Calculated properties

wurtz-stannite Ag2CdSiS4 / r²SCAN / high-frequency dielectric constant ε∞ (r2SCAN) 5.77
Cu2HgSiS4 (Pmn2_1) / r²SCAN / high-frequency dielectric constant ε∞ (r2SCAN) 8.06
Sn(SeO4)2 (C2/c) / r²SCAN / high-frequency dielectric constant ε∞ (r2SCAN) 2.97
ScSbS3 (Pnma) / r²SCAN / high-frequency dielectric constant ε∞ (r2SCAN) 8.09
Li5AsS4Br2 (Amm2) / r²SCAN / high-frequency dielectric constant ε∞ (r2SCAN) 3.96
ordered In0.75Al0.25N (Cm) / r²SCAN / high-frequency dielectric constant ε∞ (r2SCAN) 6.76
wolframite InTaO4 (P2/c) / r²SCAN / high-frequency dielectric constant ε∞ (r2SCAN) 4.49
ordered CdTe0.25S0.75 (P-43m) / r²SCAN / high-frequency dielectric constant ε∞ (r2SCAN) 6.11
ZnBe3Te4 (P-43m) / r²SCAN / high-frequency dielectric constant ε∞ (r2SCAN) 7.11
AgAlSiTe4 (I-4) / r²SCAN / high-frequency dielectric constant ε∞ (r2SCAN) 8.43
SrV2O6 (Pnma) / r²SCAN / high-frequency dielectric constant ε∞ (r2SCAN) 4.33
Na6OTe2 (P-3m1) / r²SCAN / high-frequency dielectric constant ε∞ (r2SCAN) 4.33
FeB2 (Pnma) / r²SCAN / high-frequency dielectric constant ε∞ (r2SCAN) 30.35
PbSb2O6-type CaSb2O6 (P-31m) / r²SCAN / high-frequency dielectric constant ε∞ (r2SCAN) 3.37
P4S3 (Pnma) / r²SCAN / high-frequency dielectric constant ε∞ (r2SCAN) 4.65
Ge(SO4)2 (C2/c) / r²SCAN / high-frequency dielectric constant ε∞ (r2SCAN) 2.50